Crystal  Symmetry  System  Method  Result  lab value
BiInTe  Pnma  -  AMSET without the carriers' screening of phonons (r2SCAN's bands fitted to HSE06's, with spin-orbit coupling)  μp at 300 K from AMSET 115 cm²/Vs; maximum p-type power factor at 300 K from AMSET 9.7 μW/(cm K²); S (AMSET, p = 10¹⁹ cm⁻³, T = 300 K) 258 μV/K; figure of merit zT at 300 K and optimal hole doping, using an assumed value of κl 0.25; AMSET-calculated p-type mobility at 300 K along the axis with the second-highest mobility 133 cm²/Vs; polar optical phonon scattering rate of holes in the pure crystal at 300 K 29.8 per ps  -
Hg1 La3 O2 (011)  Immm  -  r2SCAN  E_vac − EF 2.80 eV  -
D022 NbGa3  -  -  vdW-DF-cx  ΔHf -0.34 eV atom⁻¹  -
C2 V5 (1-22)  P-1  -  r2SCAN  E_vac − EF 3.43 eV  -
As2 Ca1 Sr2  Ibam  -  r2SCAN+rVV10  modulus of elasticity in shear 20 GPa; elastic modulus (E) 52 GPa  -
Mg1 N1 Sc2  Cmcm  -  r2SCAN  density 3.07 g cm⁻³; energy above the convex hull of competing phases 58 meV atom⁻¹; energy of cohesion 4.69 eV atom⁻¹; density of states at the Fermi level 0.64 per eV per atom  -
Al3 Co1 Lu2 (10-12)  P6_3/mmc  -  r2SCAN  E_vac − EF 3.53 eV  -
wurtz-stannite Cu2CdSiSe4  -  -  HSE06+D3  ΔHf -0.48 eV atom⁻¹  -
Ga4 In2 O9  C2/m  -  r2SCAN+rVV10  theoretical minimum vertical gap between the valence and conduction bands 2.51 eV  -
Pb1 S2 Ta1  P6_3/mmc  -  r2SCAN, with independent particles  imaginary refractive index k of the film at 248 nm 1.49; n_film(248 nm) 2.66  -
antiperovskite Ti3InC  -  -  r2SCAN  minimum eigenvalue of the electron-phonon resistivity tensor ρe-ph at 300 K 43.34 μΩ cm  -
zinc-blende GaN  F-43m  -  HSE06  theoretical minimum vertical gap between the valence and conduction bands 3.05 eV  band gap 3.3 eV (zincblende, 0 K, direct)
ordered Zr0.5Ti0.5N  P4/mmm  -  r2SCAN, for the best-conducting or the mean polarisation  Epl of the lowest plasmon mode (best-conducting or average polarization) 2.77 eV  -
Ba1 P2 Pd2  I4/mmm  element: Pd  r2SCAN, harmonic  r2SCAN wavenumber of the lowest Γ-point optical phonon (negative when imaginary) 40 cm^-1; largest vibrational wavenumber at the Brillouin-zone centre (r2SCAN, LO shift omitted) 302 cm^-1; softest cell-doubling zone-boundary phonon in r2SCAN (imaginary frequencies given as negative) 28 cm^-1; r2SCAN most negative phonon frequency (0 if no imaginary modes) 0 cm^-1; highest lattice vibrational frequency from the r2SCAN meta-GGA 302 cm^-1; ⟨ωph⟩ (r2SCAN) 139 cm^-1  -
Ir1 Sc3 Si3 (201)  Pnma  -  r2SCAN  E_surf 1.68 J m-2  -
SnV3O9  Cc  -  HSE06  phonon mean free path at which the normalized cumulative κL reaches 0.5 (BTE with HSE06, T = 300 K) 3.4 nm; fraction of the scattering of heat-carrying phonons arising from four-phonon (4ph) processes in an HSE06 Boltzmann transport calculation at 300 K 45.9 %  -